Simulation summary

Task: estimate the r²SCAN ΔSCF on r²SCAN+rVV10 geometries result for a surface O atom (bonded to Si, and to Si of the adsorbate; accepting an H bond from O; 0.4 Å below the adsorbate-free surface's top heavy atom) beside the adsorbed product of the step O-SiPh(OMe)2* + H2O → O-SiPh(OH)(OMe)* + MeOH (earlier: SiPh(OMe)3 binds at O-H and loses OMe as MeOH) on am-SiO₂ with a surface OH concentration of 4.1 per nm² (surface coverage 0.69 nm⁻²) (remark: its lab check passed, but had no case like this; one small patch, and a learned potential made the glass; the surface is metastable, as it has a lower form; the product may have lower forms).
Answer: O 1s binding energy (referenced to the vacuum level of the adsorbate-free surface, calibrated to one measured line) 538.33 eV, oxygen 1s core-electron binding energy shift (ΔCEBE) from the same level in the substrate 0.13 eV, ΔBE_initial(O 1s) vs. substrate peak 0.22 eV and final-state contribution to the O 1s core-level shift relative to the substrate peak -0.09 eV

Task: estimate the PBEsol ΔSCF on r²SCAN+rVV10 geometries result for a surface O atom (bonded to In, and to Ta of the adsorbate; accepting an H bond from O; 0.1 Å above the adsorbate-free surface's top heavy atom) beside intact adsorbed TaCl5 on am-InGaZnO₄ with a surface OH concentration of 6.9 per nm² (surface coverage 0.86 nm⁻²) (remark: its lab check passed, but had no case like this; one small patch, and a learned potential made the glass; the surface is metastable, as it has a lower form; at best metastable, as a reacted form is lower; a bond of the surface opens).
Answer: O 1s binding energy (referenced to the vacuum level of the adsorbate-free surface, calibrated to one measured line) 535.26 eV and oxygen 1s core-electron binding energy shift (ΔCEBE) from the same level in the substrate 0.61 eV

Q: What does HSE06 ΔSCF on r²SCAN+rVV10 geometries give for a surface O atom (bonded to 2 H and Al; donating an H bond to I; 0.1 Å below the adsorbate-free surface's top heavy atom) beside reacted HI (split into I (with no bond to the surface) and H (on O)) on am-Al₂O₃ with a surface OH concentration of 7.2 per nm² (surface coverage 0.90 nm⁻²) (remark: its lab check passed, but had no case like this; one small patch, and a learned potential made the glass; the surface is metastable, as it has a lower form; other products may be lower)?
A: The O 1s binding energy (referenced to the vacuum level of the adsorbate-free surface, calibrated to one measured line) is 539.42 eV and the oxygen 1s core-electron binding energy shift (ΔCEBE) from the same level in the substrate is 3.43 eV.

Task: estimate the r²SCAN ΔSCF result for an O atom (bonded to 2 Ti at 1.73 to 2.19 Å and 1 Hf at 2.10 Å; 3.0 Å from the defect's centre; 2.1 Å into the monoclinic HfO2(010) from the electrode's outer plane) at Al on Hf's site (3.4 Å into the monoclinic HfO2(010) from the electrode's outer plane) in a stack of m-phase HfO₂(010) film between TiN(001) contacts with 7.5 added oxygen atoms per square nanometer (remark: atoms' shifts narrowly missed their lab check; one small model of the interface; the oxide's binding energies are probably too high).
Answer: BE(O 1s) from the Fermi level after calibration against a single measured line 529.79 eV

Task: estimate the r²SCAN ΔSCF on r²SCAN+rVV10 geometries result for a surface O atom (bonded to 3 Zn; level with the surface's top heavy atom; one of 8 alike) of clean wurtzite ZnO(101̄0).
Answer: O 1s BE (vs. E_vac, one-point calibration to experiment) 534.74 eV, oxygen 1s core-electron binding energy shift (ΔCEBE) from the same level in the substrate -0.73 eV, ΔBE_initial(O 1s) vs. substrate peak -0.90 eV and final-state contribution to the O 1s core-level shift relative to the substrate peak 0.17 eV

Q: What does PBEsol ΔSCF on r²SCAN+rVV10 geometries give for a surface O atom (bonded to 3 Zr; 1.2 Å below the surface's top heavy atom; one of 9 alike) of hydroxylated monoclinic ZrO₂(1̄11) surface (4.5 bridging OH/nm²) (remark: its lab check passed, but had no case like this)?
A: The O 1s BE (vs. E_vac, one-point calibration to experiment) is 534.26 eV and the oxygen 1s core-electron binding energy shift (ΔCEBE) from the same level in the substrate is -0.56 eV.

Task: estimate the r²SCAN ΔSCF on r²SCAN+rVV10 geometries result for a surface O atom (bonded to 2 H and Hf; donating an H bond to O; 0.4 Å above the adsorbate-free surface's top heavy atom) beside reacted EtCOOH (split into C3H5O2 (on Hf) and H (on O)) on HfO₂(1̄11) (monoclinic, hydroxylated, 2.3 terminal OH nm⁻² + 2.3 bridging OH nm⁻²) (surface coverage 0.76 nm⁻²) (remark: its lab check passed, but had no case like this; other products may be lower).
Answer: O 1s binding energy (referenced to the vacuum level of the adsorbate-free surface, calibrated to one measured line) 538.47 eV, oxygen 1s core-electron binding energy shift (ΔCEBE) from the same level in the substrate 3.27 eV, ΔBE_initial(O 1s) vs. substrate peak 1.34 eV and final-state contribution to the O 1s core-level shift relative to the substrate peak 1.93 eV

Q: What does PBEsol ΔSCF on r²SCAN+rVV10 geometries give for an O atom (bonded to H and C, and to Ir of the surface; donating an H bond to O) of intact adsorbed iPrOH on Ir(111)-(2×2)-O (θ = 1/4, fcc sites) (surface coverage 0.98 nm⁻²)?
A: The O 1s core-electron binding energy (CEBE) from E_F on a scale anchored to one measured line is 532.75 eV.

Q: What does r²SCAN ΔSCF on r²SCAN+rVV10 geometries give for an O atom (in CO; bonded to C) of reacted Mo(CO)6 (split into C5MoO5 (on Ge) and CO (on Ge)) on unpassivated germanium (100) in the p(2×2) tilted-dimer structure (surface coverage 0.78 nm⁻²) (remark: its lab check passed, but had no case like this; other products may be lower; less sure, as electrons probably drifted into a level that the hole pulls down)?
A: The O 1s binding energy (referenced to the vacuum level of the adsorbate-free surface, calibrated to one measured line) is 538.34 eV.

Q: What does RPBE ΔSCF on r²SCAN+rVV10 geometries give for a surface O atom (bonded to 3 Ru, and to Si of the adsorbate; 0.2 Å above the adsorbate-free surface's top heavy atom) beside reacted SiHMe3 (split into C3H9Si (on O) and H (on Ru)) on Ru(0001) surface with a 1/4 ML p(2×2) oxygen adlayer in hcp hollow sites (surface coverage 0.99 nm⁻²) (remark: its lab check passed, but had no case like this; other products may be lower)?
A: The O 1s core-electron binding energy (CEBE) from E_F on a scale anchored to one measured line is 531.24 eV.

Task: estimate the r²SCAN ΔSCF result for an O atom (bonded to 3 Al at 1.74 to 1.84 Å; 4.3 Å into the amorphous Al2O3 from the electrode's outer plane) in a stack of amorphous Al₂O₃ film with TaN(001) top and bottom electrodes and 4.8 × 10¹⁴ cm⁻² of extra oxygen (remark: atoms' shifts narrowly missed their lab check; one small model of the interface; the stack has a lower, rebuilt form; the oxide's binding energies are probably too high).
Answer: BE(O 1s) from the Fermi level after calibration against a single measured line 531.41 eV

Q: What does PBEsol ΔSCF on r²SCAN+rVV10 geometries give for an O atom (bonded to C) of gaseous carbonyl fluoride (COF2) (isolated gas-phase molecule)?
A: The O 1s BE (vs. E_vac, one-point calibration to experiment) is 540.61 eV and the O 1s core-level shift with respect to O bound to 2 H atoms in gaseous H₂O is 0.71 eV.

Q: What does r²SCAN ΔSCF on r²SCAN+rVV10 geometries give for an O atom (bonded to C; O-C 1.13 Å) of intact adsorbed Mo(CO)6 on 0.5 ML O(3-fold hollow)/Mo(110)-(2×1) (surface coverage 0.89 nm⁻²) (remark: its lab check passed, but had no case like this; at best metastable, as a reacted form is lower)?
A: The O 1s core-electron binding energy (CEBE) from E_F on a scale anchored to one measured line is 533.09 eV.

Q: What does PBEsol ΔSCF on r²SCAN+rVV10 geometries give for an O atom (bonded to C, and to Cu of the surface) of intact adsorbed CF3COOH on bare Cu(111) (coverage 1.14 per nm²) (remark: its lab check passed, but had no case like this)?
A: The O 1s core-electron binding energy (CEBE) from E_F on a scale anchored to one measured line is 532.26 eV.

Task: estimate the PBEsol ΔSCF on r²SCAN+rVV10 geometries result for an O atom (bonded to C and Ge; O-C 1.41 Å, O-Ge 1.85 Å) of gaseous bis(1-dimethylamino-2-methyl-2-propoxo)germanium (Ge(dmamp)2) (isolated gas-phase molecule).
Answer: O 1s BE (vs. E_vac, one-point calibration to experiment) 535.70 eV and O 1s core-level shift with respect to O bound to 2 H atoms in gaseous H₂O -4.20 eV

Q: What does PBEsol ΔSCF on r²SCAN+rVV10 geometries give for an O atom (bonded to H and C, and to Ti of the surface) of intact adsorbed MeOH on clean C54-TiSi₂(001) slab (surface coverage 0.64 nm⁻²) (remark: its lab check passed, but had no case like this; the thin slab distorts; the surface is metastable, as it has a lower form)?
A: The O 1s core-electron binding energy (CEBE) from E_F on a scale anchored to one measured line is 534.26 eV.

Q: What does HSE06 ΔSCF on r²SCAN+rVV10 geometries give for an O atom (bonded to N and Si of the surface; accepting 2 H bonds from N) of reacted atomic O (turned into H2NO (with NH2 from the slab, on Si)) on β-Si₃N₄(101̄0) (4.5 NH₂/nm², 4.5 NH/nm²) (surface coverage 0.76 nm⁻²) (remark: its lab check passed, but had no case like this; other products may be lower)?
A: The O 1s binding energy (referenced to the vacuum level of the adsorbate-free surface, calibrated to one measured line) is 536.87 eV.

Task: estimate the RPBE ΔSCF on r²SCAN+rVV10 geometries result for an O atom (bonded to H and O) of intact adsorbed H2O2 on clean NiAl(110) surface (surface coverage 1.08 nm⁻²) (remark: its lab check passed, but had no case like this; at best metastable, as a reacted form is lower).
Answer: O 1s core-electron binding energy (CEBE) from E_F on a scale anchored to one measured line 531.56 eV

Q: What does HSE06 ΔSCF on r²SCAN+rVV10 geometries give for an O atom (in C4H13N2OTi; bonded to H and Ti; accepting an H bond from O) of the adsorbed product of the step O-Ti(NMe2)3* + H2O → O-Ti(NMe2)2(OH)* + HNMe2 (earlier: Ti(NMe2)4 binds at O-H and loses NMe2 as HNMe2) on TiO₂(001) (anatase, hydroxylated, terminal OH at 4.7 nm⁻²) (surface coverage 0.78 nm⁻²) (remark: its lab check passed, but had no case like this; the real surface's full reconstruction is left out; the product may have lower forms)?
A: The O 1s binding energy (referenced to the vacuum level of the adsorbate-free surface, calibrated to one measured line) is 536.89 eV and the oxygen 1s core-electron binding energy shift (ΔCEBE) from the same level in the substrate is 1.13 eV.

Q: What does PBEsol ΔSCF on r²SCAN geometries give for an O atom (bonded to 3 Zr at 2.06 to 2.11 Å; 4.2 Å into the amorphous ZrO2 from the electrode's outer plane) in a stack of TiN(001)–amorphous ZrO₂–TiN(001) junction (remark: atoms' shifts narrowly missed their lab check; one small model of the interface; the stack has a lower, rebuilt form; the oxide's binding energies are probably too high)?
A: The BE(O 1s) from the Fermi level after calibration against a single measured line is 531.14 eV.

Task: estimate the r²SCAN ΔSCF on r²SCAN+rVV10 geometries result for a surface O atom (bonded to 4 Mg, and to Al of the adsorbate; 0.3 Å above the adsorbate-free surface's top heavy atom) beside intact adsorbed AlMe2Cl on bare MgO(100) (coverage 0.71 per nm²) (remark: its lab check passed, but had no case like this).
Answer: O 1s binding energy (referenced to the vacuum level of the adsorbate-free surface, calibrated to one measured line) 534.92 eV, oxygen 1s core-electron binding energy shift (ΔCEBE) from the same level in the substrate 1.05 eV, ΔBE_initial(O 1s) vs. substrate peak 1.19 eV and final-state contribution to the O 1s core-level shift relative to the substrate peak -0.14 eV

Q: What does PBEsol ΔSCF on r²SCAN+rVV10 geometries give for an O atom (in C5H3F6O2; bonded to C, and to Si of the surface; accepting an H bond from O) of reacted hexafluoroacetylacetone (enol) (turned into C5H3F6O2 (with H from the slab, on Si)) on silicon (100) surface in the 2×1 reconstruction with one hydrogen atom bonded to each dimer atom (surface coverage 0.85 nm⁻²) (remark: its lab check passed, but had no case like this; other products may be lower)?
A: The O 1s binding energy (referenced to the vacuum level of the adsorbate-free surface, calibrated to one measured line) is 537.08 eV.

Q: What does PBEsol ΔSCF on r²SCAN+rVV10 geometries give for a surface O atom (bonded to 3 W; level with the surface's top heavy atom; one of 8 alike) of W(110), with half a layer of O in threefold hollows (2×1) (remark: its lab check passed, but had no case like this)?
A: The O 1s core-electron binding energy (CEBE) from E_F on a scale anchored to one measured line is 530.75 eV.